DFT results

We ran r2SCAN+rVV10 on the band of the O-H stretch of weakly hydrogen-bonded OH bonded to Ga and In (one mode per cell) at the reacting site before the step O-H* + O-Si(SiCl3)Cl2* → (O)2Si(SiCl3)Cl* + HCl (earlier: Si2Cl6 binds at O-H and loses Cl as HCl; SiCl3 = trichlorosilyl) on amorphous InGaZnO4 with 6.9 OH per nm² (1.2 nm² cell) (remark: not checked against measurements; one small patch, and a learned potential made the glass) and found that its infrared intensity (per cell, field normal to the surface) is 53 km/mol.

When Be on Zr's site in amorphous Ru50Zr50 (mean over sites) is calculated with RPBE on r2SCAN geometries (remark: not checked against measurements; a learned potential made the glass; only 1 site gave a value; sites were chosen for an easy hop of the host's atom), the binding energy to a neighbouring Zr vacancy (positive if they attract) is -0.14 eV and the barrier to hop into a neighbouring Zr vacancy is 0.22 eV.

When an O atom (bonded to 3 Ga; 3.02 Å from the defect) at interstitial H (charge -1; as a hydroxyl; nearest metals Ga at 2.4 Å, Ga at 2.6 Å, Zn at 2.7 Å, Ga at 3.0 Å and Ga at 3.2 Å) in amorphous Ga-Zn oxide (Ga:Zn = 5:1) is calculated with r²SCAN (remark: not checked against measurements; a learned potential made the glass; metals trap two of the electrons; includes a lasting rearrangement of the glass; without the cell's charged background, about 0.2 eV higher per unit of positive charge; with the core hole its sign may differ), the initial-state O 1s binding-energy shift (relative to its element's mean in the defect-free film) is -0.16 eV and the initial-state O 1s binding-energy shift (relative to the same atom without the defect) is -0.43 eV.

We ran r²SCAN on barium-doped ZrO2 in the polar Pca2_1 phase, Ba on 6.25% of cation sites with compensating V_O on 3.12% of O sites ((001) film, 0% biaxial strain, Zr30Ba2O62 SQS cell, homogeneous polarization switching via Pbcm with O crossing the cation planes) (remark: not checked against measurements) and found that its switching barrier is 124.5 meV per formula unit, its energy of the reversed state relative to the start, with the dopants left in place is 0.1 meV per formula unit and its spontaneous polarization (half the charge switched along c) is 61.5 μC/cm².